First-principles data

DFT (r2SCAN) gives BaLaCu₂Sb₂ (space group P6̄m2, #187) a calculated density of 6.64 g cm⁻³, an energy of cohesion of 4.03 eV per atom and a total density of states (TDOS) at EF of 0.554 per eV per atom. DFT (r2SCAN) gives KCuIn₂S₄ (space group I4̄, #82) a calculated density of 3.75 g cm⁻³. r2SCAN+rVV10 predicts that TlScMo₂O₈ (space group P3̄m1, #164) has a calculated density of 4.46 g cm⁻³ and an energy of cohesion of 5.84 eV per atom. DFT (r2SCAN) gives SrCuGe (space group P6̄m2, #187) a calculated density of 5.31 g cm⁻³, an E_compound − E_competing phases of 21 meV atom⁻¹, an energy of cohesion of 3.65 eV per atom and a total density of states (TDOS) at EF of 0.59 per eV per atom. r2SCAN+rVV10 gives ZrBr₃ (space group P6₃/mcm, #193) a calculated density of 4.49 g cm⁻³ and an E_compound − E_competing phases of -25 meV atom⁻¹. Experiment gives it a density of 4.52 g/cm³ (hexagonal). r2SCAN+rVV10 gives CsPb₃Sn₂ (space group P3̄m1, #164) a calculated density of 7.79 g cm⁻³, an E_compound − E_competing phases of 72 meV atom⁻¹, an energy of cohesion of 2.96 eV per atom and a total density of states (TDOS) at EF of 0.45 per eV per atom. DFT (r2SCAN) gives Li₂CdS₂ (space group P3̄m1, #164) a calculated density of 3.65 g cm⁻³, an E_compound − E_competing phases of 44 meV atom⁻¹ and an energy of cohesion of 3.21 eV per atom. DFT (r2SCAN) gives cubic antiperovskite Ca₃BiN a calculated density of 4.89 g cm⁻³, an E_compound − E_competing phases of -124 meV atom⁻¹ and an energy of cohesion of 3.88 eV per atom. r2SCAN+rVV10 gives CsUVO₆ (space group P2₁/c, #14) a calculated density of 5.59 g cm⁻³, an E_compound − E_competing phases of -64 meV atom⁻¹ and an energy of cohesion of 6.17 eV per atom. When it is measured, the density is 5.51 g/cm³ (margaritasite). DFT (r2SCAN) gives YIrP (space group I4₁md, #109) a calculated density of 9.26 g cm⁻³, an energy of cohesion of 6.22 eV per atom and a total density of states (TDOS) at EF of 0.45 per eV per atom. optB86b-vdW predicts that HgPtO2 (space group C2/m) has a calculated density of 11.75 g cm⁻³ and an E_compound − E_competing phases of 161 meV atom⁻¹. DFT (r2SCAN) gives Na₃NO₄ (space group Cm, #8) a calculated density of 2.63 g cm⁻³, an E_compound − E_competing phases of 54 meV atom⁻¹ and an energy of cohesion of 3.52 eV per atom.